Calculated properties

| crystal | system | theory | remark | result |
|---|---|---|---|---|
| a-InGaZnO (In:Ga:Zn = 5:1:6) | 36 Zn atoms, defect-free quenched configuration #2 | LAK on r2SCAN geometries | such values missed their lab check; a learned potential made the glass | mean size of the quadrupole coupling C_Q of ⁶⁷Zn (over all) 21.0 MHz; mean size of the quadrupole coupling C_Q of ⁶⁷Zn (over the 29 bonded to 4 O) 21.8 MHz; mean size of the quadrupole coupling C_Q of ⁶⁷Zn (over the 7 bonded to 5 O) 17.4 MHz |
| amorphous In-Ga-Zn oxide (In:Ga:Zn = 1:2:1) | 18 Zn atoms, defect-free, quenched sample 1 | r2SCAN with semicore states | such values missed their lab check; a learned potential made the glass | mean size of the quadrupole coupling C_Q of ⁶⁷Zn (over all) 25.8 MHz; mean size of the quadrupole coupling C_Q of ⁶⁷Zn (over the 12 bonded to 4 O) 26.7 MHz; mean size of the quadrupole coupling C_Q of ⁶⁷Zn (over the 6 bonded to 5 O) 24.2 MHz |
| amorphous InGaZnO4 of low density (5.53 g/cm³) | 24 Zn atoms, defect-free, quenched sample 6 | r2SCAN | such values missed their lab check; a learned potential made the glass | mean size of the quadrupole coupling C_Q of ⁶⁷Zn (over all) 22.7 MHz; mean size of the quadrupole coupling C_Q of ⁶⁷Zn (over the 20 bonded to 4 O) 23.8 MHz; mean size of the quadrupole coupling C_Q of ⁶⁷Zn (over the 4 bonded to 5 O) 17.3 MHz |
| a-InGaZnO (In:Ga:Zn = 1:4:1) | 12 Zn atoms, defect-free quenched configuration #2 | r2SCAN | such values missed their lab check; a learned potential made the glass | mean size of the quadrupole coupling C_Q of ⁶⁷Zn (over all) 18.5 MHz; mean size of the quadrupole coupling C_Q of ⁶⁷Zn (over the 7 bonded to 4 O) 21.9 MHz; mean size of the quadrupole coupling C_Q of ⁶⁷Zn (over the 5 bonded to 5 O) 13.8 MHz |
| a-InGaZnO (In:Ga:Zn = 2:2:1) | 14 Zn atoms, defect-free quenched configuration #7 | r2SCAN | such values missed their lab check; a learned potential made the glass | mean size of the quadrupole coupling C_Q of ⁶⁷Zn (over all) 20.5 MHz; mean size of the quadrupole coupling C_Q of ⁶⁷Zn (over the 11 bonded to 4 O) 18.4 MHz |
| a-InGaZnO (In:Ga:Zn = 4:2:3) | 24 Zn atoms, defect-free quenched configuration #1 | HSE06 on r2SCAN geometries | such values missed their lab check; a learned potential made the glass | mean size of the quadrupole coupling C_Q of ⁶⁷Zn (over all) 20.1 MHz; mean size of the quadrupole coupling C_Q of ⁶⁷Zn (over the 18 bonded to 4 O) 20.1 MHz; mean size of the quadrupole coupling C_Q of ⁶⁷Zn (over the 5 bonded to 5 O) 13.6 MHz |
| a-InGaZnO (In:Ga:Zn = 2:1:1) | 18 Zn atoms, defect-free quenched configuration #2 | LAK on r2SCAN geometries | such values missed their lab check; a learned potential made the glass | mean size of the quadrupole coupling C_Q of ⁶⁷Zn (over all) 24.7 MHz; mean size of the quadrupole coupling C_Q of ⁶⁷Zn (over the 13 bonded to 4 O) 23.5 MHz |
| gallium zinc oxide (amorphous, 2 Ga per 1 Zn) | 24 Zn atoms, defect-free quenched configuration #2 | LAK on r2SCAN geometries | such values missed their lab check; a learned potential made the glass | mean size of the quadrupole coupling C_Q of ⁶⁷Zn (over all) 25.6 MHz; mean size of the quadrupole coupling C_Q of ⁶⁷Zn (over the 18 bonded to 4 O) 24.8 MHz; mean size of the quadrupole coupling C_Q of ⁶⁷Zn (over the 5 bonded to 5 O) 21.2 MHz |
| amorphous In-Ga-Zn oxide (In:Ga:Zn = 1:1:2) | 36 Zn atoms, defect-free, quenched sample 2 | r2SCAN | such values missed their lab check; a learned potential made the glass | mean size of the quadrupole coupling C_Q of ⁶⁷Zn (over all) 23.6 MHz; mean size of the quadrupole coupling C_Q of ⁶⁷Zn (over the 29 bonded to 4 O) 23.5 MHz; mean size of the quadrupole coupling C_Q of ⁶⁷Zn (over the 5 bonded to 5 O) 17.1 MHz |
| amorphous In-Zn oxide (In:Zn = 1:5) | 60 Zn atoms, defect-free, quenched sample 1 | r2SCAN with semicore states | such values missed their lab check; a learned potential made the glass | mean size of the quadrupole coupling C_Q of ⁶⁷Zn (over all) 20.9 MHz; mean size of the quadrupole coupling C_Q of ⁶⁷Zn (over the 53 bonded to 4 O) 21.3 MHz; mean size of the quadrupole coupling C_Q of ⁶⁷Zn (over the 7 bonded to 5 O) 17.9 MHz |
| a-InGaZnO (In:Ga:Zn = 1:3:6) | 42 Zn atoms, defect-free quenched configuration #3 | r2SCAN | such values missed their lab check; a learned potential made the glass | mean size of the quadrupole coupling C_Q of ⁶⁷Zn (over all) 24.6 MHz; mean size of the quadrupole coupling C_Q of ⁶⁷Zn (over the 36 bonded to 4 O) 22.3 MHz; mean size of the quadrupole coupling C_Q of ⁶⁷Zn (over the 4 bonded to 5 O) 28.2 MHz |
| indium zinc oxide (amorphous, 1 In per 3 Zn) | 54 Zn atoms, defect-free quenched configuration #2 | LAK on r2SCAN geometries | such values missed their lab check; a learned potential made the glass | mean size of the quadrupole coupling C_Q of ⁶⁷Zn (over all) 20.1 MHz; mean size of the quadrupole coupling C_Q of ⁶⁷Zn (over the 38 bonded to 4 O) 19.5 MHz; mean size of the quadrupole coupling C_Q of ⁶⁷Zn (over the 15 bonded to 5 O) 19.8 MHz |